Calculated properties

SiO2 on Si(001) (model 2), Si atom (bonded to 2 O at 1.60 to 1.62 Å, 1 N at 1.72 Å and 1 Si at 2.39 Å; bonded to the added N; 0.6 Å into the Si from the interface) at a regular Si-Si bond with added H and NH2 (charge 0; 0.4 Å into the Si from the interface) in a stack by PBEsol ΔSCF on HSE06 geometries (remark: atoms' shifts narrowly missed their lab check; one small model of the interface; the frozen core made Si's shifts 12% too large in test molecules) → core-level Si 2p binding-energy shift (relative to the same atom without the defect) 0.36 eV, initial-state part of the Si 2p shift (relative to the same atom without the defect) -0.03 eV, final-state (screening) part of the Si 2p shift (relative to the same atom without the defect) 0.39 eV